Calculated properties

rhombohedral Cr2(PO4)3 in R-3c, rhombohedral by r²SCAN+U -> mean Bader basin volume V_Bader of Cr 6.5 Å^3, mean Bader basin volume V_Bader of P 2.8 Å^3, mean Bader basin volume V_Bader of O 15.6 Å^3
orthorhombic Sc7Rh2Se2 in Imm2, orthorhombic by r²SCAN -> mean Bader basin volume V_Bader of Sc 13.4 Å^3, mean Bader basin volume V_Bader of Rh 35.2 Å^3, mean Bader basin volume V_Bader of Se 29.3 Å^3
hexagonal CrRhAs in P-62m, hexagonal by r²SCAN -> mean Bader basin volume V_Bader of Cr 11.3 Å^3, mean Bader basin volume V_Bader of Rh 16.7 Å^3, mean Bader basin volume V_Bader of As 16.8 Å^3
monoclinic BaBiO3 in C2/m by r²SCAN -> mean Bader basin volume V_Bader of Ba 23.9 Å^3, mean Bader basin volume V_Bader of Bi 14.5 Å^3, mean Bader basin volume V_Bader of O 14.8 Å^3
Cs3Re2OCl10 in I4/mmm by r²SCAN+rVV10 -> mean Bader basin volume V_Bader of Cs 35.8 Å^3, mean Bader basin volume V_Bader of Re 12.5 Å^3, mean Bader basin volume V_Bader of O 13.1 Å^3, mean Bader basin volume V_Bader of Cl 30.7 Å^3
Sc2TaCo5B2 in P4/mbm by r²SCAN -> mean Bader basin volume V_Bader of Sc 9.6 Å^3, mean Bader basin volume V_Bader of Ta 14.4 Å^3, mean Bader basin volume V_Bader of Co 13.2 Å^3, mean Bader basin volume V_Bader of B 8.8 Å^3
Ag3VSe2S2 in Cmm2 by r²SCAN+rVV10 -> mean Bader basin volume V_Bader of Ag 22.7 Å^3, mean Bader basin volume V_Bader of V 10.3 Å^3, mean Bader basin volume V_Bader of Se 34.5 Å^3, mean Bader basin volume V_Bader of S 29.3 Å^3
monoclinic Ba2GeTe5 in Cm, monoclinic by r²SCAN+rVV10 -> mean Bader basin volume V_Bader of Ba 29.9 Å^3, mean Bader basin volume V_Bader of Ge 20.7 Å^3, mean Bader basin volume V_Bader of Te 43.9 Å^3
tetragonal PdB2O4 in I-42d, tetragonal by r²SCAN -> mean Bader basin volume V_Bader of Pd 17.5 Å^3, mean Bader basin volume V_Bader of B 1.1 Å^3, mean Bader basin volume V_Bader of O 11.2 Å^3
monoclinic La4GeSeS2 in P2/m, monoclinic by r²SCAN+rVV10 -> mean Bader basin volume V_Bader of La 23.2 Å^3, mean Bader basin volume V_Bader of Ge 35.0 Å^3, mean Bader basin volume V_Bader of Se 32.6 Å^3, mean Bader basin volume V_Bader of S 29.4 Å^3
monoclinic Ni2CoTe3 in P2_1/m, monoclinic by r²SCAN+rVV10 -> mean Bader basin volume V_Bader of Ni 12.4 Å^3, mean Bader basin volume V_Bader of Co 12.0 Å^3, mean Bader basin volume V_Bader of Te 29.3 Å^3
triclinic C14H12CoN8 in P-1, triclinic by r²SCAN+rVV10 -> mean Bader basin volume V_Bader of Co 11.0 Å^3, mean Bader basin volume V_Bader of C 9.5 Å^3, mean Bader basin volume V_Bader of N 14.3 Å^3, mean Bader basin volume V_Bader of H 6.1 Å^3
triclinic C11H14N2OS in P-1, triclinic by r²SCAN+rVV10 -> mean Bader basin volume V_Bader of C 9.3 Å^3, mean Bader basin volume V_Bader of H 6.0 Å^3, mean Bader basin volume V_Bader of O 17.5 Å^3, mean Bader basin volume V_Bader of N 13.1 Å^3, mean Bader basin volume V_Bader of S 31.2 Å^3
tetragonal UAu2Sn in I4/mmm, tetragonal by r²SCAN -> mean Bader basin volume V_Bader of U 20.2 Å^3, mean Bader basin volume V_Bader of Au 23.5 Å^3, mean Bader basin volume V_Bader of Sn 21.6 Å^3
monoclinic Ca2Au2ZnIn3 in Cm, monoclinic by r²SCAN -> mean Bader basin volume V_Bader of Ca 14.5 Å^3, mean Bader basin volume V_Bader of Au 28.3 Å^3, mean Bader basin volume V_Bader of Zn 18.4 Å^3, mean Bader basin volume V_Bader of In 25.5 Å^3
Sc2Ru12P7 in P-6 by r²SCAN -> mean Bader basin volume V_Bader of Sc 10.8 Å^3, mean Bader basin volume V_Bader of Ru 14.7 Å^3, mean Bader basin volume V_Bader of P 13.2 Å^3